First-principles data

We ran r2SCAN+rVV10 on PbSn2As3 (C2/m) and found that its net spin moment is 0.00 μB per atom.
We ran r2SCAN+rVV10 on KPt2As2 (C2/m) and found that its net spin moment is 0.00 μB per atom.
When Na2AuIn (No. 216) is calculated with r2SCAN, for the best-conducting or the mean polarisation, the ħω_p of the lowest plasmon (most conductive polarisation or polarisation average) is 2.42 eV.
When Th3IrGa2Al3 (No. 189) is calculated with phonons alone in r2SCAN, at 300 K, the r2SCAN electron mean free path at 300 K is 7.4 nm.
When LuAlCO (No. 156) is calculated with DFT-r2SCAN, the average LTC at 300 K excluding isotope scattering, from r2SCAN Boltzmann transport calculations is 20.13 W/m·K and the Γ_4ph/Γ_total of heat-carrying phonons at 300 K (r2SCAN, BTE) is 4 %.
We ran DFT-r2SCAN on CaNi2P2 (I4/mmm) and found that its mass density is 5.17 g/cm^3, its energy above the convex hull of competing phases is -48 meV atom⁻¹, its cohesive energy is 4.56 eV per atom and its N(EF) is 0.41 per eV per atom.
When BaB2S4 (No. 97) (temperature: 300) is calculated with Boltzmann equation in PET-MAD, on a structure that the potential relaxed and DFT didn't, the average lattice thermal conductivity at 300 K from the Boltzmann transport equation with a machine-learned potential is 9.51 W/m·K, the lattice thermal conductivity along the most conductive direction at 300 K from the Boltzmann transport equation with a machine-learned potential is 22.39 W/m·K, the phonon thermal conductivity κph in the direction where it is lowest, from the Boltzmann equation with an ML potential at 300 K is 3.08 W/m·K, the κL anisotropy (max/min) at 300 K from the phonon BTE with an ML potential is 7.27, the average isotopically pure lattice thermal conductivity at 300 K (BTE, machine-learning potential) is 9.88 W/m·K and the mode-averaged relative phonon linewidth ⟨Γ/ω⟩ (MLFF + BTE, 300 K) is 1.7 %.
When Lu2W3Os (No. 166) is calculated with DFT-r2SCAN, the V/N is 18.7 Å³ per atom.
We ran r2SCAN+rVV10, averaged at 300 K on K3Cu3Bi2 (No. 166) and found that its average effective mass of holes is 0.79 mₑ.
When Cs2NaRhF6 (No. 186) is calculated with r2SCAN+rVV10, the V/N is 16.9 Å³ per atom.
When TaSbO4 (Pna21) is calculated with r2SCAN+rVV10, the pressure derivative of the average refractive index (dn/dP) is 9.25 10⁻³ per GPa, the maximum stress-optic constant C is 10.33 per TPa, the max. AOFM for longitudinal acoustic waves is 16.1 10⁻¹⁵ s³/kg and the max. Brillouin FOM (n⁷p²/ρv) is 684.5 10⁻⁹ m² s/kg.
We ran r2SCAN+rVV10, from the Fermi surface on La6Ge2I3Br4 (No. 12) and found that its ⟨ωp⟩ is 1.70 eV.
We ran DFT-PBEsol on CaNbO3(OH) (No. 4) and found that its maximum longitudinal piezoelectric stress coefficient is 4.13 C/m2, its maximum longitudinal piezoelectric strain coefficient is 60.9 pC/N, its maximum piezoelectric voltage constant g33 is 106.3 mV m/N, its largest shear piezoelectric strain constant is 145.7 pC/N, its hydrostatic piezoelectric charge coefficient is 9.9 pC/N and its highest piezoelectric coupling k² for thickness-longitudinal vibration is 31.3 %.
We ran PBEsol, for the best-conducting or the mean polarisation on CsAu3 (No. 166) (wavelength: 633, thickness: 10) and found that its ħω at interband Im ε = 1 (best-conducting or mean polarization) is 1.33 eV.
We ran rev-vdW-DF2 on AuBrCl2 (No. 12) and found that its enthalpy of formation is -0.30 eV per atom.
When ZrIBr (No. 11) is calculated with DFT-HSE06, the calculated VBM–CBM gap is 0.65 eV.
We ran DFT-r2SCAN on PbTi2O5 (No. 59) and found that its separation ΔE between the top valence band and the next lower band at the hole band edge is 0.30 eV, its minimum energy separation to the next conduction band for states near the CBM is 0.25 eV and its minimum energy spacing between the highest and second-highest valence bands near the band edge is 0.04 eV.
When NbMoO5Cl (No. 6) is calculated with r2SCAN+rVV10, the frequency of the lowest Γ-point optical mode is 81 cm⁻¹, the highest zone-centre phonon wavenumber with the longitudinal-optical (LO) correction is 1049 cm⁻¹, the combined spectral width of the hyperbolic regions is 666 cm⁻¹ and the lowest polar phonon frequency is 193 cm⁻¹.
When Li2HfN2 (No. 164) is calculated with DFT-r2SCAN, the effective mass of electrons is 0.74 mₑ.
When Rb3PSe4 (No. 161) is calculated with DFT-r2SCAN, the mass density is 3.62 g/cm^3, the energy above the convex hull of competing phases is 33 meV atom⁻¹ and the cohesive energy is 2.99 eV per atom.
We ran mBJ on CaSmCoO4 (I4mm) (remark: 4f levels left out) and found that its calculated TB-mBJ direct–fundamental bandgap difference ΔEg is 0.25 eV.
When InI (No. 63) is calculated with rev-vdW-DF2, the enthalpy of formation is -0.50 eV per atom. In the lab, InI (Cmcm) shows a formation enthalpy of -116.3 kJ/mol (298 K).
We ran Boltzmann equation in PET-MAD, on a structure that the potential relaxed and DFT didn't on CsMgF3 (No. 194) (temperature: 300) and found that its average lattice thermal conductivity at 300 K from the Boltzmann transport equation with a machine-learned potential is 4.79 W/m·K, its lattice thermal conductivity along the most conductive direction at 300 K from the Boltzmann transport equation with a machine-learned potential is 12.95 W/m·K, its phonon thermal conductivity κph in the direction where it is lowest, from the Boltzmann equation with an ML potential at 300 K is 0.71 W/m·K, its κL anisotropy (max/min) at 300 K from the phonon BTE with an ML potential is 18.18, its average isotopically pure lattice thermal conductivity at 300 K (BTE, machine-learning potential) is 4.85 W/m·K and its mode-averaged relative phonon linewidth ⟨Γ/ω⟩ (MLFF + BTE, 300 K) is 6.6 %.
When PtAlP (No. 216) is calculated with DFT-r2SCAN, the enthalpy of formation is -0.63 eV per atom.
When ScAu2 (I4/mmm) is calculated with DFT-r2SCAN, the net spin moment is 0.00 μB per atom.
When Mo3B4 (No. 71) is calculated with DFT-r2SCAN, the net spin moment is 0.00 μB per atom.
We ran r2SCAN+rVV10 on Sr19Sn5Te24 (No. 6) and found that its net spin moment is 0.00 μB per atom.
We ran r2SCAN+rVV10 on Ti2O3(C2O4) (P2/m) and found that its mass density is 2.57 g/cm^3, its energy above the convex hull of competing phases is 106 meV atom⁻¹ and its cohesive energy is 6.41 eV per atom.
When CaCrO4 (No. 88) is calculated with DFT-HSE06, the calculated minimum vertical gap between the valence and conduction bands is 3.65 eV.
When Si2B3O4N3 (Cmm2) (no spin) is calculated with DFT-r2SCAN, the V/N is 14.1 Å³ per atom.
We ran PBEsol, at 300 K with vibrations on PrRuBN (No. 129) and found that its atomic volume at 300 K with phonon contributions (PBEsol) is 13.57 Å³ per atom.
We ran DFT-r2SCAN on NaBF4 (No. 121) and found that its high-frequency dielectric constant ε∞ is 1.76, its frequency of the lowest Γ-point optical mode is 119 cm⁻¹, its highest zone-centre phonon wavenumber with the longitudinal-optical (LO) correction is 1156 cm⁻¹ and its average frequency ω_avg of the polar lattice vibrations is 167 cm⁻¹.